Calculated properties

1. As1 Cl3 in #148, at 8 GPa: r2SCAN+D3(BJ) lowest optical-branch frequency at the BZ center (negative for an imaginary mode) 94.46 cm-1
2. Ba1 F1 Na1 Te1 in #129: PET-MAD-S 1.6+D3(BJ) (machine-learned potential) lowest optical-branch frequency at the BZ center (negative for an imaginary mode) 64.05 cm-1
3. F6 Mn1 Pb1 Zn1 in #149: MACE-MPA-0 (machine-learned potential) lowest optical-branch frequency at the BZ center (negative for an imaginary mode) 70.03 cm-1
4. Np in #129, +2.4% biaxial strain parallel to (001): SOGGA11 lowest optical-branch frequency at the BZ center (negative for an imaginary mode) 58.16 cm-1
5. Sc3Pb7 in Cmmm: r²SCAN lowest optical-branch frequency at the BZ center (negative for an imaginary mode) 23.28 cm-1
6. TaVB4 in Pmma: MACE-MPA-0 (machine-learned potential) lowest optical-branch frequency at the BZ center (negative for an imaginary mode) 129.8 cm-1
7. In6P3AsSb2 in P3m1: PET-MAD-S 1.6 (machine-learned potential) lowest optical-branch frequency at the BZ center (negative for an imaginary mode) 26.46 cm-1
8. I4 In1 Na2 Tl1 in #74: PET-MAD-S 1.6 (machine-learned potential) lowest optical-branch frequency at the BZ center (negative for an imaginary mode) 19.59 cm-1